Computed values

[HSE06] orthorhombic rubidium copper hafnium telluride Rb2Cu2HfTe4 (space group C222, #21), Sb_Te center, 1 in 16: theoretical maximum bandgap in the neighbourhood of the Fermi energy = 1.074 eV, theoretical energy separation between the highest filled and lowest empty states = 0.732 eV, net spin magnetic moment per cell = 1 μ_B, largest local spin magnetic moment μ_spin = 0.262 μ_B
[PBEsol] MoSi2-type Au2Al, Cr_Al center, 1 in 9: ΔE_sub = 1.30 eV